- clean c-TaN(100) with a distorted structure, C atom (bonded to 3 C) of intact adsorbed Pt(MeCp)Me3, areal coverage of 0.65 per square nanometer: r2SCAN on r2SCAN+rVV10 geometries (remark: the thin slab distorts; the surface is metastable, as it has a lower form; partly dissociated, with a bond stretched by over 18%) Bader charge of C (ground state) -0.07 e, Bader charge of C (with the core hole, counting its charge) -1.21 e, adsorbate's gain of Bader electrons with the core hole (which overstates the charge transfer) 0.64
- gaseous Mo(acac), name: (acetylacetonato)molybdenum: G0W0@ωB97X-D3(BJ)//ωB97X-D3(BJ) (remark: not checked against measurements; a ground state's spin is unsure) binding energy of occupied level 13 (counted from the highest, with levels of like energy grouped) 14.1 eV, binding energy of occupied level 14 (counted from the highest, with levels of like energy grouped) 14.5 eV, binding energy of occupied level 15 (counted from the highest, with levels of like energy grouped) 14.7 eV, binding energy of occupied level 16 (counted from the highest, with levels of like energy grouped) 15.2 eV, binding energy of occupied level 17 (counted from the highest, with levels of like energy grouped) 15.4 eV, binding energy of occupied level 18 (counted from the highest, with levels of like energy grouped) 16.3 eV
- bilayer of α-In2Se3-type In2Te3 (fourfold side down) on α-In2Se3-type In2Te3 (fourfold side up) with its upper layer shifted 5/12 of the cell's long diagonal from AcBbA AcCbA stacking, sites lettered from the bottom, anions in capitals, AcBbA BaAcB is at 1/3: r2SCAN+rVV10 (remark: not checked against measurements) energy relative to AcBbA BaAcB stacking 9.99 meV per unit cell, interlayer spacing between the facing atomic planes 3.469 Å
- adsorbed O atom on CoSi2(110) with mixed Co–Si termination, 1.2 × 10¹⁴ O atoms/cm², lowest-energy position: rev-vdW-DF2 vibrational frequency of O in the fixed host (lowest of three modes) 208 cm⁻¹, vibrational frequency of O in the fixed host (middle of three modes) 557 cm⁻¹, vibrational frequency of O in the fixed host (highest of three modes) 576 cm⁻¹
- near-interface Ga dangling bond (3 × N back bonds) with NH2 added, Si3N4 on polar GaN faces, 0.6 Å from the Si3N4/Ga-face GaN(0001) interface (interface 1), on the GaN side: DFT-r2SCAN (remark: one site in one model; the passivant also bonds to other atoms; its depth differs with its charge; this method missed its lab check) N-H bond length (charge state 0) 1.020 Å, harmonic N-H stretch wavenumber (charge state 0) 3408 cm-1, anharmonic N-H stretch wavenumber (charge state 0) 3236 cm-1, harmonic N-D stretch wavenumber (charge state 0) 2490 cm-1, anharmonic N-D stretch wavenumber (charge state 0) 2398 cm-1
- SiH2(NEt2)2 adsorbed on bare Pt(111), coverage 0.60 × 10¹⁴ cm⁻², molecular state: r2SCAN+rVV10 (remark: at best metastable, as a reacted form is lower in r2SCAN+rVV10) net Bader charge on the adsorbate 0.38 e, work function change on adsorption -1.15 eV
- pristine (001) facet of m-HfO2, surface Hf atom (bonded to 4 O, and to 2 O of the adsorbate; 0.8 Å below the adsorbate-free surface's top heavy atom) beside intact adsorbed Mo(CO)6, areal coverage of 0.95 per square nanometer: r2SCAN on r2SCAN+rVV10 geometries (remark: the surface is metastable, as it has a lower form; a bond of the surface opens; less sure, as electrons probably drifted into a level that the hole pulls down) Bader charge of Hf (with the core hole, counting its charge) 2.72 e
- amorphous oxide with a metal composition of In:Ga:Zn = 1:3:2, O atom (neighbours Ga at 1.87 Å (which has 4 O), Zn at 1.88 Å (3 O), In at 2.07 Å (5 O); 3.83 Å from the defect) at an O vacancy (charge 0; the missing O was bonded to 2 In, 1 Ga and 1 Zn; nearest metals In at 1.8 Å, Zn at 1.9 Å, In at 2.3 Å, Zn at 3.2 Å and Ga at 3.2 Å): DFT-r2SCAN (remark: such values missed their lab check; a learned potential made the glass; includes a lasting rearrangement of the glass) quadrupole coupling C_Q of ¹⁷O 4.68 MHz, field-gradient asymmetry η 0.09
- hexagonal La2O3 (P-3m1), Ge on La's site next to Ge on La's site, charge +1, spin 1/2, about C1 symmetry, nucleus: O with 1 Ge at 1.87 Å and 5 La at 2.76 to 3.03 Å, 1.87 Å from the atom with the most spin: r2SCAN on HSE06 geometries (remark: this charge is never the stable one; in a test radical the isotropic part was over 25% off the all-electron value) isotropic ¹⁷O hyperfine coupling a -53.5 MHz, axial ¹⁷O hyperfine coupling b (A∥ = a + 2b) -22.3 MHz
- reaction Ir(C2H4)2(acac)* → Ir(CH3C(O)CC(CH3)O)(C2H4)2* + H* on Ir(111) precovered with 7.4 Si per nm², 1.61 nm² cell, acac: acetylacetonate: rev-vdW-DF2 (remark: this method missed its lab check on clean surfaces' barriers; the clean surface's value is doubtful) energy of the transition state less that on the clean surface, both relative to the gas 0.07 eV
- WOCl3I + HI → WOCl2I2 + HCl (gas-phase protonolysis): CCSD(T)//ωB97X-D3(BJ) (remark: the same calculation in ωB97M-V missed its lab check on transition metals' reaction enthalpies) reaction enthalpy at 298 K 1.2 kJ/mol
- adsorbed H atom on H-precovered Rh(211), precoverage 10.1 × 10¹⁴ cm⁻², simulation cell of 1.78 nm² in the surface plane: optB88-vdW//rev-vdW-DF2 (remark: the same calculation in rev-vdW-DF2 missed its lab check on clean surfaces; the clean surface's cell may differ in width) change in adsorption energy from the clean surface (positive if weaker) 0.18 eV